DFT results

- AgGePr (P6_3mc): DFT-r2SCAN shear modulus 44 GPa, Young's modulus 112 GPa
- ZrMoSi (Pnma), (210) surface: DFT-r2SCAN (remark: on (210), with the saddle 0.43 eV below the gas) barrier to splitting gaseous NH3 in r2SCAN 0.00 eV
- HgSe2Zn (R3m): rev-vdW-DF2 volume 26 Å³ per atom
- Ba3O7Sc2 (I4/mmm): DFT-r2SCAN (remark: with most of the surface rearranged) elongation of the equilibrium shape 1, flatness of the equilibrium shape 1.12, mean surface energy of the equilibrium shape 0.59 J/m², formation energy of a 5 nm particle -2.942 eV per atom, sphericity of the equilibrium shape 0.87, share of the equilibrium shape on {001} 36.2 %